DFT results

According to PET-MAD-S 1.6 (machine-learned potential), Y2Zn6Ge3 in P-62m has a C44 of 37.40 GPa, an isotropic Poisson ratio (VRH) of 0.296, an aggregate compressional wave velocity V_P of 4.582 km/s, a v_t (polycrystal) of 2.465 km/s and a Debye characteristic temperature from elastic data of 313.9 K.

At the HSE12s level, La2Ir3Hg in R-3m shows a cell volume per atom of 20.0 Å³ per atom.

At the HSE12 level, Al2In2PAs3 in Cmm2 shows a hole eff. mass (directional harmonic avg.) of 0.221 m₀.

At the PBEsol level, In2Au2Sn in P-3m1 shows a lowest zone-centre optic mode frequency (negative when imaginary) of 40.09 cm⁻¹.

At the PBEsol level, a neutral Ir-site vacancy in Ni3IrY2 in R-3m (24-atom supercell, referenced to the pure elements) shows a formation enthalpy of 2.98 eV.

At the r2SCAN level, I substituting for Se in Zn2Cd2S3Se in P2 (sublattice concentration 1/4) shows a lattice parameter along the a axis of 8.125 Å, a b-axis lattice constant of 5.757 Å, a lattice parameter c of 9.088 Å, an average distance from the impurity site to the 4 nearest atoms of 2.896 Å and a volume change per atom of 3.149 %.

According to HSE06, the (100) surface of Cu3Ag5 in C2/m (t_film = 13.5 Å) has a density of electronic states g(E) within roughly 0.2 eV on either side of the Fermi level of 0.225 states/eV per atom.

At the r²SCANh level, Sn3GeO6 in R3 shows a strong optical absorption onset E_onset at 10 μm⁻¹ of 3.910 eV, a R(589 nm) of 12.79 %, a 589 nm refractive index of 2.113, an extinction coefficient at 589 nm of 0.000, a 193 nm refractive index of 1.832 and an extinction coefficient at 193 nm of 0.820.